Rb2MgGeO4 (I-4) / r²SCAN+D3(BJ)-ATM / static dielectric constant ε0: 8.4
Ca2MgF6 (I4/mmm) / rSCAN (remark: doubtful: it includes the strain energy of another functional's geometry) / formation enthalpy: -4.00 eV atom⁻¹
FePt2Pd (P4/mmm) / DFT (LDA) (remark: not the ground state) / mean atomic volume: 13.7 Å^3/atom
K5RbOTe2 (I4mm) / DFT-HSE06 / calculated VBM–CBM gap: 2.11 eV